First-principles data

1. Cs3KAg4F12 (space group P422): PBEsol energy of formation -1.87 eV per atom
2. perovskite NiGdO₃ (space group Pnma, No. 62): HISS calculated band gap 0.00 eV
3. SnHgCu₂SeS₃ (space group Cm, No. 8): r²SCAN density 5.825 g/cm³, mean distance to the nearest neighbour 2.369 Å, lattice constant a 7.998 Å, lattice constant b 8.000 Å, lattice constant c 6.811 Å, β of the conventional cell 125.6 °
4. In2GaAlSe6 (space group C2/c): r2SCAN+rVV10 hole mass (harmonic mean over directions) 1.171 m_e
5. Au₈Ti (space group I4/mmm, No. 139), substitutional copper impurity at the gold site (Cu_Au) (next to 11 Au and 1 Ti), sublattice concentration 1/24: PET-OMat-S (machine-learned potential) substitution energy 0.09 eV
6. Zn₂Ag₂Ca (space group I4/mmm, No. 139): vdW-DF3-opt1 (remark: doubtful: it includes the strain energy of another functional's geometry) energy of formation -0.21 eV per atom
7. MoVS4 (space group Cm), sheet, 2 layers: HSE12 work function 6.20 eV
8. CoTi₄(1 0 0) surface (space group I4/m, No. 87), 10.5 Å thick: MACE-MPA-0 (machine-learned potential) surface energy 2.09 J/m²
9. Au5Cu (space group P-62m), Zn substituting for Au (next to 9 Au and 3 Cu), 1 in 30: r²SCAN lattice constant a 4.953 Å, lattice constant c 4.693 Å, mean distance from the doped site to its 12 nearest neighbours 2.824 Å, change in volume per atom -0.663 %
10. Sc₄AsTe₃(1 0 0) surface (space group I4/mmm, No. 139), 8.5 Å thick: r²SCAN surface energy 0.43 J/m²
11. Ti4SnSiN2 (space group P-6m2), C substituting for N, 1 in 8: LDA (remark: doubtful: it includes the strain energy of another functional's geometry) substitution energy 2.20 eV
12. InSrP(1 0 0) surface (space group P4/nmm, No. 129), 4.3 Å thick: PBEsol electron affinity 3.39 eV